crystal & symmetry & functional & result \\
\hline
BeCN2 & Pna21 & GGA-PBE & volume per atom 6.2 Å³ per atom \\
Lu2Po2Te & R-3m & HSE06+D3 & energy relative to competing phases 42 meV/atom \\
Ac2 K3 O12 Ta3 & R$\bar{3}$, #148 & HSE & total magnetic moment per atom 0.00 μB/atom \\
Hf1 Nb1 Si4 & P6$_2$22, #180 & r²SCAN & calculated E$_{gap}$ 0.00 eV \\